With PBEsol (partly with r²SCAN force constants) + T-matrix and Boltzmann transport, we obtain for silver replacing magnesium (Ag_Mg) in rock-salt magnesia (charge -1, no free-carrier scattering) (remark: the same calculation in r2SCAN missed its lab check on dopants that give free carriers; the defect's scattering is probably a little low) a defect concentration at which κ_latt(300 K) is 10% below its defect-free value of 2.4e+19 cm^-3 and a defect concentration at which κ_latt(300 K) is 50% below its defect-free value of 3.7e+20 cm^-3.
Calculations on vanadium replacing tin in rutile stannic oxide (charge +1, no free-carrier scattering, averaged over directions) with HSE06 (partly with r²SCAN force constants) + T-matrix and Boltzmann transport (remark: the same calculation in r2SCAN missed its lab check on dopants that give free carriers; the defect's scattering is probably a little low; the change in the bonds probably reaches beyond the atoms calculated; rough, as an atom is too loosely held to be harmonic) yield a defect concentration at which κ_latt(300 K) is 10% below its defect-free value of 3.2e+19 cm^-3 and a defect concentration at which κ_latt(300 K) is 50% below its defect-free value of 4.5e+20 cm^-3.